Computed values

Task: estimate the hybrid DFT (HSE06) result for interstitial H near the GeO$_2$/Ge(111) interface (depth of 2.2 Å in amorphous GeO$_2$ from interface 1, 1 O neighbor(s) in charge state +1, 1 O neighbor(s) in charge state -1) (remark: one site in one model; a metastable level; includes a wider rearrangement of the stack; the H stays a proton, with its electrons on the stack's own atoms; this method missed its lab check).
Answer: E$_t$ − E$_v$ (0/-1), Ge 0.48 eV, E$_{CBM}$(Ge) − ε(0/-1) 0.18 eV, 0/-1 trap level above the valence band edge of amorphous GeO$_2$ 3.85 eV and separation between the amorphous GeO$_2$ conduction-band edge and the 0/-1 trap level, E$_C$ − E$_t$ 1.34 eV